Simulation summary

Within HSE06 hybrid DFT, ZrV2C (space group P63/mmc) is found to have a mean density of states in a window of roughly ±0.2 eV centred on EF of 0.809 states/eV per atom. Ag2O3 (space group Fdd2) (-3% biaxial strain in the (100) plane) was studied in MACE-MPA-0 (machine-learned potential) (remark: without LO-TO splitting), where its maximum zone-center phonon frequency (no LO-TO splitting) equals 504 cm^-1. K2VCl3F (space group Immm) was studied in DFT-LDA (remark: not the ground state), where its magnetization M equals 0.43 Bohr magnetons per atom. Within HSE06 hybrid DFT, La2Ag3AuSi4 (space group C222) (at 4.5 GPa) is found to have a lowest zone-centre optic mode frequency (negative when imaginary) of 80.37 cm^-1.